Computed values

Q: What does transition-state theory on ωB97M-V//r2SCAN+rVV10 give for the reaction APTES → SiC9H23NO3* (in which the surface's N-Si bond parts; APTES = (3-aminopropyl)triethoxysilane) on amorphous Si3N4 with 4.3 NH2 and 4.3 NH per nm² (1.16 nm² cell, gas at 10 Pa) (remark: r2SCAN+rVV10 missed its lab check on sticking probabilities; crowded by its periodic images; its edge-sharing tetrahedra may be unusually reactive; one patch of a glass that a learned potential made; the slab has a lower form; with estimated vibrations)?
A: The Arrhenius activation energy E_a with the adsorbed state as initial state, T = 250 °C is 1.52 eV, the log10 k_fwd (k_fwd in s⁻¹, adsorbed reactant) at 250 °C is -0.2 and the log₁₀ of the forward reaction rate per surface site (s⁻¹) at 250 °C, back reaction ignored is -4.1.

Q: What does transition-state theory on ωB97M-V//r2SCAN+rVV10 give for the reaction OH* + BuSH → SBu* + H2O (BuSH = butanethiol) on α-cristobalite SiO2(101) with 4.9 Q³ silanols per nm² (surface cell area 1.63 nm², p = 10 Pa) (remark: r2SCAN+rVV10 missed its lab check on sticking probabilities)?
A: The Arrhenius activation energy E_a with the adsorbed state as initial state, T = 250 °C is 1.60 eV, the log10 k_fwd (k_fwd in s⁻¹, adsorbed reactant) at 250 °C is -3.7, the decadic logarithm of the reverse reaction rate constant, k in s⁻¹, at 250 °C is 7.8 and the log10 of the reaction probability per impingement at T = 250 °C is -15.8.

Task: estimate the transition-state theory on optB88-vdW//r2SCAN+rVV10 result for the reaction [C4H9S]* + RuCp2 → C5H5* + [C4H9S]Ru(C5H5) (RuCp2 = bis(cyclopentadienyl)ruthenium) at a full inhibitor layer of butanethiol (bound by BuSH → C4H9S* + ½ H2; 5.7 per nm²) on clean Ru(0001) (surface cell area 1.57 nm², p = 10 Pa) (remark: not checked against measurements; a higher saddle may lie on the way; an inhibitor lifts off the surface, over an unknown barrier; from a constrained structure, not a true saddle; includes a rearrangement of the surface; the top may be a constrained point on the way into the layer; with estimated vibrations).
Answer: Arrhenius activation energy E_a with the adsorbed state as initial state, T = 250 °C 4.27 eV, log10 k_fwd (k_fwd in s⁻¹, adsorbed reactant) at 250 °C -29.0 and log10 of the reaction probability per impingement at T = 250 °C -39.1

Task: estimate the transition-state theory on r2SCAN+rVV10 result for the reaction HfCp(NMe2)3 → C11H22HfN3* + H* (by C-H scission; HfCp(NMe2)3 = (cyclopentadienyl)tris(dimethylamido)hafnium) at a full inhibitor layer of methanesulfonic acid (bound by MeSO3H → CH3SO3* + ½ H2; 6.1 per nm²), less one molecule per cell, on clean W(110) (surface cell area 1.48 nm², p = 10 Pa) (remark: not checked against measurements; a lower path may exist; the inhibitors move aside, over an unknown barrier; with estimated vibrations).
Answer: Arrhenius activation energy E_a with the adsorbed state as initial state, T = 250 °C 2.30 eV, lg(A/s⁻¹) for the forward reaction of the adsorbed reactant, T = 250 °C 8.2, log10 k_fwd (k_fwd in s⁻¹, adsorbed reactant) at 250 °C -13.9, decadic logarithm of the reverse reaction rate constant, k in s⁻¹, at 250 °C 8.9 and log10 of the reaction probability per impingement at T = 250 °C -25.8

Task: estimate the transition-state theory on optB88-vdW//r2SCAN+rVV10 result for the reaction Ru(PhEt)(Et-chd) → Ru(PhEt)* + Et-chd* (Ru(PhEt)(Et-chd) = (1-ethyl-1,4-cyclohexadiene)(ethylbenzene)ruthenium) at a full inhibitor layer of bis(dimethylamino)dimethylsilane (bound by SiMe2(NMe2)2 → SiC4H12N* + C2H6N*; 1.1 per nm²), less one molecule per cell, on clean TiN(100) (surface cell area 1.78 nm², p = 10 Pa) (remark: not checked against measurements; from a constrained structure, not a true saddle; its electronic state is in doubt; with estimated vibrations).
Answer: Arrhenius activation energy E_a with the adsorbed state as initial state, T = 250 °C 0.70 eV, log10 k_fwd (k_fwd in s⁻¹, adsorbed reactant) at 250 °C 6.4, decadic logarithm of the reverse reaction rate constant, k in s⁻¹, at 250 °C -3.0 and log10 of the reaction probability per impingement at T = 250 °C -0.1

Q: What does transition-state theory on r2SCAN+rVV10 give for the reaction aniline → NHPh* + H* (by N-H scission) on clean Cu(100) (surface cell area 1.01 nm², p = 10 Pa) (remark: this method missed its lab check on sticking probabilities)?
A: The Arrhenius activation energy E_a with the adsorbed state as initial state, T = 250 °C is 1.00 eV, the lg(A/s⁻¹) for the forward reaction of the adsorbed reactant, T = 250 °C is 12.9, the log10 k_fwd (k_fwd in s⁻¹, adsorbed reactant) at 250 °C is 3.2, the decadic logarithm of the reverse reaction rate constant, k in s⁻¹, at 250 °C is 2.8 and the log10 of the reaction probability per impingement at T = 250 °C is -1.2.

Task: estimate the transition-state theory on ωB97M-V//r2SCAN+rVV10 result for the reaction [C4H10O3P]* + Ru(tmm)(CO)3 → [C4H10O3P]Ru(tmm)(CO)2* + CO (Ru(tmm)(CO)3 = tricarbonyl(trimethylenemethane)ruthenium) at a full inhibitor layer of butylphosphonic acid (bound by BuPO3H2 + OH* → PC4H10O3* + H2O; 3.3 per nm²), less one molecule per cell, on non-crystalline HfO2 with 6.7 surface OH groups per square nanometer (surface cell area 1.19 nm², p = 10 Pa) (remark: not checked against measurements; an unconfirmed saddle; one patch of a glass that a learned potential made; with estimated vibrations).
Answer: Arrhenius activation energy E_a with the adsorbed state as initial state, T = 250 °C 1.68 eV, log10 k_fwd (k_fwd in s⁻¹, adsorbed reactant) at 250 °C -3.0, decadic logarithm of the reverse reaction rate constant, k in s⁻¹, at 250 °C 7.9 and log10 of the reaction probability per impingement at T = 250 °C -13.2